Computed values

formula & symmetry & case & theory & enthalpy of solution of Hf [eV] & solution energy of Hf at the solubility limit [eV] & lattice volume change per dissolved hafnium atom [Å^3] \\
\hline
ScZr$_{6}$N$_{8}$ & Fm$\bar{3}$m, #225 & dilute solid solution of hafnium & r²SCAN & -3.56 & -0.48 & 2.3 \\